HISS gives orthorhombic cobalt monoboride (Pnma) ([001], [010] shear strain component = +3%) a ΔE vs. the undeformed cell of 5.383 meV atom⁻¹ and a shear stress τ of 7.878 GPa.
CHGNet 0.3.0 (machine-learned potential) predicts that orthorhombic Zn2Pt2IrNiTa2 (C222) ((001) in-plane biaxial strain of -1.6%) has a ΔE vs. the undeformed cell of 3.848 meV atom⁻¹ and an average in-plane stress (tensile positive) of -2.261 GPa.
PET-OMAD-S+D3(BJ) (machine-learned potential) gives corundum-type indium sesquioxide (R-3c) (ε_biax = +1.5% in the (11-20) plane, all other strains zero) a ΔE vs. the undeformed cell of 6.127 meV atom⁻¹ and an average in-plane stress (tensile positive) of 5.020 GPa.
DFT-r2SCAN gives tetragonal Cs2GeF2Cl4 (I4/mmm) (ε_biax = +3% in the (001) plane, all other strains zero) a ΔE vs. the undeformed cell of 3.205 meV atom⁻¹ and an average in-plane stress (tensile positive) of 0.552 GPa.
PET-OMAD-S (machine-learned potential) gives tetragonal AZTS (I-42m) ((110) in-plane biaxial strain of -1%) a ΔE vs. the undeformed cell of 1.359 meV atom⁻¹ and an average in-plane stress (tensile positive) of -0.989 GPa.
PET-MAD-S 1.6 (machine-learned potential) gives LaY3Pd4O10 (Pm) (+1.2% biaxial strain in the (001) plane) a ΔE vs. the undeformed cell of 2.621 meV atom⁻¹ and an average in-plane stress (tensile positive) of 2.601 GPa.
vdW-DF-C09 gives tetragonal InHg2CuSe4 (I-4) ((001) in-plane biaxial strain of +1%) a ΔE vs. the undeformed cell of 0.186 meV atom⁻¹ and an average in-plane stress (tensile positive) of 0.371 GPa.
PET-OMat-S (machine-learned potential) gives MgCd3S4 (P-43m) (-1.6% biaxial strain in the (001) plane) a ΔE vs. the undeformed cell of 2.161 meV atom⁻¹ and an average in-plane stress (tensile positive) of -0.851 GPa.
r²SCAN+rVV10 gives CaFe2O4-type strontium indium oxide ([001] axis strained uniaxially by +1.2%) a ΔE vs. the undeformed cell of 1.086 meV atom⁻¹ and a uniaxial tensile stress (negative in compression) of 2.248 GPa.
AM05 predicts that tetragonal CdCa4Ba (P4/mmm) ((001) in-plane biaxial strain of -1.5%) (remark: doubtful) has a ΔE vs. the undeformed cell of 1.815 meV atom⁻¹.
DFT-PBEsol gives orthorhombic Zn7CdSe2Te6 (Pmm2) ((010) in-plane biaxial strain of -0.8%) a ΔE vs. the undeformed cell of 1.040 meV atom⁻¹ and an average in-plane stress (tensile positive) of -0.769 GPa.
DFT-r2SCAN predicts that monoclinic Ga4NP2As (Cm) (ε_biax = +2.4% in the (001) plane, all other strains zero) has a ΔE vs. the undeformed cell of 14.32 meV atom⁻¹ and an average in-plane stress (tensile positive) of 4.964 GPa.